Calculated properties

Q: What does DFT-r2SCAN give for tetragonal Ti2CuHg in P4mm (remark: the magnetic order is undecided)?
A: The lead of parallel spins over the best other order is 0.0 meV per magnetic atom.

Q: What does DFT-r2SCAN give for hexagonal Zr4Mn3Fe3Co2 in P-6m2?
A: The lead of parallel spins over the best other order is 30 meV per magnetic atom.

Task: estimate the r²SCAN+U result for monoclinic Ni19FeO20 in C2/m.
Answer: lead of parallel spins over the best other order -106 meV per magnetic atom

Task: estimate the DFT-r2SCAN result for orthorhombic Ca2CuO3 in Immm.
Answer: lead of parallel spins over the best other order -84 meV per magnetic atom

Q: What does DFT-r2SCAN give for Rb3LaIrO6 in R-3c?
A: The lead of parallel spins over the best other order is -12 meV per magnetic atom.

Q: What does DFT-r2SCAN give for rhombohedral Ti3VO6 in R-3?
A: The lead of parallel spins over the best other order is 27 meV per magnetic atom.

Task: estimate the r²SCAN+U result for Ba15BiCu8W8O48 in P1 (remark: the magnetic order is undecided).
Answer: lead of parallel spins over the best other order 0.3 meV per magnetic atom

Task: estimate the DFT-r2SCAN result for trigonal MnSiTe3 in P-31m.
Answer: lead of parallel spins over the best other order 26 meV per magnetic atom